Calculated properties

Zn2Ga2O5 in R3m (-3% biaxial strain in the (10-10) plane) was studied in r2SCAN meta-GGA, where its minimum optical phonon frequency ω_min at the Γ point (imaginary modes negative) equals 58.02 cm⁻¹.
rhombohedral Mg₂Pb₂SnS₅ in R3m (uniaxial [0001] strain of +1.2%) was studied in DFT (PBEsol), where its minimum optical phonon frequency ω_min at the Γ point (imaginary modes negative) equals 37.12 cm⁻¹.
monoclinic Y₂Cu₃Al in Cm was studied in MACE-MPA-0 (machine-learned potential), where its minimum optical phonon frequency ω_min at the Γ point (imaginary modes negative) equals 81.75 cm⁻¹.
When AgAlS2 (chalcopyrite, I-42d) at ambient pressure is measured, the refractive index is 2.3. Within r²SCAN+D3(BJ)-ATM, tetragonal AgAlS₂ in P-4m2 (at 1 GPa) is found to have a minimum optical phonon frequency ω_min at the Γ point (imaginary modes negative) of 63.24 cm⁻¹, an average high-frequency dielectric constant of 5.311, an orientationally averaged refractive index in the long-wavelength limit of 2.304 and a birefringence Δn (n_e − n_o) of 0.141.
Within PBEsol+D3(BJ), KCl2 in I4/mmm (on the lattice of RbCl2) is found to have a minimum optical phonon frequency ω_min at the Γ point (imaginary modes negative) of 23.98 cm⁻¹.
Within HSE06 hybrid DFT, tetragonal SrAgZnGe₂ in I-4m2 is found to have a minimum optical phonon frequency ω_min at the Γ point (imaginary modes negative) of 57.03 cm⁻¹.
Within HSE06 hybrid DFT, cubic NiAlP in F-43m is found to have a minimum optical phonon frequency ω_min at the Γ point (imaginary modes negative) of 266.7 cm⁻¹.
tetragonal HfIr in P4/mmm was studied in optB88-vdW, where its minimum optical phonon frequency ω_min at the Γ point (imaginary modes negative) equals 122.3 cm⁻¹.
hexagonal Ru₄RhAg in P-6m2 was studied in DFT (PBEsol), where its minimum optical phonon frequency ω_min at the Γ point (imaginary modes negative) equals 64.03 cm⁻¹, its ρ_ph(300 K) in the ab plane equals 10.61 μΩ-cm, its c-axis electron-phonon resistivity at room temperature equals 20.88 μΩ-cm, its electron-phonon coupling strength λ equals 0.402 and its electron mean free path at room temperature equals 5.932 nm.
Within DFT (PBEsol), orthorhombic MoSiB₄ in Immm is found to have a minimum optical phonon frequency ω_min at the Γ point (imaginary modes negative) of -145.9 cm⁻¹.
tetragonal ordered SrMg₀.₅Zn₀.₅ in P4/mmm (+2.25% [100]/[001] shear strain) was studied in r2SCAN meta-GGA, where its minimum optical phonon frequency ω_min at the Γ point (imaginary modes negative) equals 77.88 cm⁻¹.
Within DFT (PBEsol), Sr2ZnCd3Al2Si2 in C2 is found to have a minimum optical phonon frequency ω_min at the Γ point (imaginary modes negative) of 71.73 cm⁻¹.